Simulation summary

Pa2MoOs3Al8 [Cmcm] by r2SCAN => density ρ 9.51 g/cc, E_hull (compound itself excluded from the hull) 103 meV/atom, cohesive energy Ec 5.54 eV per atom, density of states at the Fermi level 0.62 per eV per atom
SrLiSb [Pnma, #62] by r2SCAN => density ρ 4.35 g/cc, E_hull (compound itself excluded from the hull) -79 meV/atom, cohesive energy Ec 3.11 eV per atom
CaZnF4 [C2/c] by r²SCAN+rVV10 => density ρ 4.07 g/cc, cohesive energy Ec 4.68 eV per atom
Zr4MoSb [P-3m1] by r2SCAN => density ρ 7.70 g/cc, E_hull (compound itself excluded from the hull) 342 meV/atom, cohesive energy Ec 5.23 eV per atom, density of states at the Fermi level 0.78 per eV per atom
Pd2Cu3Zn4In [P4/mmm] by r2SCAN => density ρ 9.39 g/cc, E_hull (compound itself excluded from the hull) 37 meV/atom, cohesive energy Ec 3.08 eV per atom, density of states at the Fermi level 0.30 per eV per atom
LiNbB4 [Pmmm] by r2SCAN => density ρ 4.48 g/cc, E_hull (compound itself excluded from the hull) 69 meV/atom, cohesive energy Ec 5.94 eV per atom, density of states at the Fermi level 0.23 per eV per atom
SnLi8O6 [R-3, #148] by r2SCAN => density ρ 3.45 g/cc, E_hull (compound itself excluded from the hull) -18 meV/atom, cohesive energy Ec 4.23 eV per atom
CuNb3B4 [Pmmm, #47] by r2SCAN => density ρ 7.53 g/cc, density of states at the Fermi level 0.373 per eV per atom
B2 YZn [Pm-3m] by r2SCAN => density ρ 5.65 g/cc, E_hull (compound itself excluded from the hull) -22 meV/atom, cohesive energy Ec 3.18 eV per atom, density of states at the Fermi level 0.95 per eV per atom
NiSrAsH2 [P63/mmc, #194] by r2SCAN => density ρ 5.43 g/cc, E_hull (compound itself excluded from the hull) 21 meV/atom, cohesive energy Ec 3.40 eV per atom, density of states at the Fermi level 0.28 per eV per atom
Ta3Ca2LiO10 [I-4m2, #119] by r2SCAN => density ρ 6.27 g/cc, E_hull (compound itself excluded from the hull) 84 meV/atom, cohesive energy Ec 6.75 eV per atom
ordered Cs0.5Na0.5H [P4/mmm, #123] by r2SCAN => density ρ 2.73 g/cc, E_hull (compound itself excluded from the hull) 82 meV/atom, cohesive energy Ec 1.80 eV per atom